Calculations on neutral Va_Ge (site 1 of 3) in ordered Si0.25Ge0.75 in P-6m2, #187 (Si-rich case, periodic cell with 32 atoms) with SevenNet-l3i5 (machine-learned potential) yield an energy of formation of 1.48 eV.
Calculations on the theta-alumina(100) surface (17.2-Å-thick slab) with GGA-PBEsol yield a calculated energy gap of 4.27 eV. As measured, bulk Al2O3 (θ, C2/m) has a band gap of 7.4 eV.